First-principles data

| crystal | case | theory | remark | thermochemical threshold energy at 0 K [eV] |
|---|---|---|---|---|
| gas-phase ion-pair formation e⁻ + Co(CO)(NO)(NMe3) → Co(CO)(NO)⁻ + NMe3⁺ + e⁻ | - | r2SCAN-D4//ωB97X-D3(BJ) | not checked against measurements | 7.40 |
| gas-phase dissociative electron capture by SiF3(hmds) giving SiF3⁻ and a neutral hmds radical | hmds: bis(trimethylsilyl)amido | PBE0-D3(BJ)//ωB97X-D3(BJ) | not checked against measurements | 2.88 |
| gas-phase dissociative ionization e⁻ + CrCp(CO)2(NO) → CrCp(CO)(NO) + CO⁺ + 2 e⁻ | - | PBE0-D3(BJ)//ωB97X-D3(BJ) | not checked against measurements; the double hybrid and the other functionals disagree | 15.46 |
| gas-phase dissociative electron attachment e⁻ + YCl2(OSiMe3) → YCl2 + OSiMe3⁻ | - | PBE0-D3(BJ)//ωB97X-D3(BJ) | not checked against measurements | 2.90 |
| the gas-phase dissociative ionization e⁻ + Se(NMe2)2 → Se(NMe2) + NMe2⁺ (rearranged) + 2 e⁻ | - | CCSD(T)//ωB97X-D3(BJ) | not checked against measurements | 7.64 |
| the gas-phase dissociative ionization e⁻ + V(NtBu)H3 → VH3 + NtBu⁺ (rearranged) + 2 e⁻ | - | CCSD(T)//ωB97X-D3(BJ) | not checked against measurements; some of this molecule's thresholds have a large triples correction | 11.12 |
| the gas-phase dissociative ionization e⁻ + TeH(NMe2) → TeH + NMe2⁺ (rearranged) + 2 e⁻ | - | CCSD(T)//ωB97X-D3(BJ) | not checked against measurements | 7.44 |
| gas-phase dissociative electron attachment e⁻ + MnCp(NH2) → MnCp + NH2⁻ | - | CCSD(T)//ωB97X-D3(BJ) | not checked against measurements | 2.58 |
| gas-phase dissociative electron attachment e⁻ + MnCp(CO)(N2) → MnCp(CO)⁻ + N2 | - | ωB97M-V//ωB97X-D3(BJ) | not checked against measurements; a ground state's spin is unsure; spin-contaminated | -0.35 |
| the gas-phase ion-pair formation e⁻ + TeCl(SMe) → TeCl⁻ + SMe⁺ (rearranged) + e⁻ | - | CCSD(T)//ωB97X-D3(BJ) | not checked against measurements | 7.74 |
| the gas-phase ion-pair formation e⁻ + NbF4(OtBu) → NbF3(OtBu)⁺ + F⁻ + e⁻ | - | B2GP-PLYP-D3(BJ)//ωB97X-D3(BJ) | not checked against measurements | 8.71 |
| gas-phase dissociative ionization e⁻ + W(NtBu)2(NMe2) → W(NtBu)2 + NMe2⁺ (rearranged) + 2 e⁻ | - | r2SCAN-D4//ωB97X-D3(BJ) | not checked against measurements | 9.86 |
| gas-phase dissociative electron attachment e⁻ + NbCl4(OSiMe3) → NbCl4 + OSiMe3⁻ | - | r2SCAN-D4//ωB97X-D3(BJ) | not checked against measurements | 1.30 |
| gas-phase dissociative electron attachment e⁻ + ZrCl4(NCMe) → ZrCl3(NCMe) + Cl⁻ | NCMe: acetonitrile | r2SCAN-D4//ωB97X-D3(BJ) | not checked against measurements | 0.76 |
| gas-phase DEA channel WF6(thf) + e⁻ → F⁻ + WF5(thf) | thf: tetrahydrofuran | B2GP-PLYP-D3(BJ)//ωB97X-D3(BJ) | not checked against measurements | 0.38 |
| the gas-phase dissociative electron attachment e⁻ + Hf(NHtBu)(OMe)3 → Hf(NHtBu)(OMe)2⁻ + OCH3 | - | B2GP-PLYP-D3(BJ)//ωB97X-D3(BJ) | not checked against measurements | 4.89 |
| gas-phase dissociative electron attachment e⁻ + BH(iPr)2 → BH(iPr)⁻ + iPr | - | B2GP-PLYP-D3(BJ)//ωB97X-D3(BJ) | not checked against measurements; a ground state's spin is unsure | 4.00 |
| gas-phase dissociative electron attachment e⁻ + Sc(NEtMe)2(OH) → Sc(NEtMe)(OH) + NEtMe⁻ | - | r2SCAN-D4//ωB97X-D3(BJ) | not checked against measurements | 2.96 |
| gas-phase dissociative electron attachment e⁻ + YCl2(OtBu) → YCl(OtBu)⁻ + Cl | - | B2GP-PLYP-D3(BJ)//ωB97X-D3(BJ) | not checked against measurements | 4.15 |
| gas-phase dissociative ionization e⁻ + CrCp(NH2) → CrCp⁺ + NH2 + 2 e⁻ | - | PBE0-D3(BJ)//ωB97X-D3(BJ) | not checked against measurements | 9.92 |
| gas-phase ion-pair formation e⁻ + Pt(vtms)(CO)2 → Pt(CO)2⁻ + SiMe3(vinyl)⁺ + e⁻ | vtms: vinyltrimethylsilane | B2GP-PLYP-D3(BJ)//ωB97X-D3(BJ) | not checked against measurements | 9.67 |
| the gas-phase dissociative electron attachment e⁻ + BCl2(hfac) → BCl2 + hfac⁻ | hfac: hexafluoroacetylacetonato | ωB97M-V//ωB97X-D3(BJ) | not checked against measurements | 1.56 |
| gas-phase dissociative ionization e⁻ + SnCl3(NMe2) → SnCl3 + NMe2⁺ (rearranged) + 2 e⁻ | - | CCSD(T)//ωB97X-D3(BJ) | not checked against measurements | 8.38 |
| gas-phase dissociative ionization e⁻ + Hf(NMe2)(OMe) → Hf(OMe) + NMe2⁺ (rearranged) + 2 e⁻ | - | B2GP-PLYP-D3(BJ)//ωB97X-D3(BJ) | not checked against measurements | 9.72 |
| gas-phase dissociative ionization e⁻ + GeMe3(dmp) → GeMe3⁺ + dmp + 2 e⁻ | dmp: 3-dimethylaminopropyl | B2GP-PLYP-D3(BJ)//ωB97X-D3(BJ) | not checked against measurements | 9.58 |
| the gas-phase dissociative electron attachment e⁻ + Mg(OH)(acac) → Mg(OH)⁻ + acac | acac: acetylacetonato | CCSD(T)//ωB97X-D3(BJ) | not checked against measurements | 4.06 |
| gas-phase dissociative electron attachment e⁻ + Y(vinyl)3 → Y(vinyl)2 + C2H3⁻ | - | B2GP-PLYP-D3(BJ)//ωB97X-D3(BJ) | not checked against measurements | 2.91 |
| gas-phase dissociative ionization e⁻ + Te(NH2)(NHtBu) → Te(NHtBu)⁺ + NH2 + 2 e⁻ | - | ωB97M-V//ωB97X-D3(BJ) | not checked against measurements; a ground state's spin is unsure; spin-contaminated | 9.76 |
| dissociative ionization of isolated PdF(2,4-pentanedionate) by electron impact, forming PdF plus a rearranged 2,4-pentanedionate cation and 2 electrons | acac: acetylacetonato | B2GP-PLYP-D3(BJ)//ωB97X-D3(BJ) | not checked against measurements | 11.17 |
| gas-phase dissociative ionization e⁻ + SiMe3(OtBu) → SiMe2(OtBu) + CH3⁺ + 2 e⁻ | - | CCSD(T)//ωB97X-D3(BJ) | not checked against measurements | 13.76 |
| gas-phase dissociative ionization e⁻ + PtCpMe3 → PtCpMe2 + CH3⁺ + 2 e⁻ | - | B2GP-PLYP-D3(BJ)//ωB97X-D3(BJ) | not checked against measurements | 12.08 |
| gas-phase dissociative electron attachment e⁻ + LaH(NMe2)2 → La(NMe2)2 + H⁻ | - | CCSD(T)//ωB97X-D3(BJ) | not checked against measurements | 2.12 |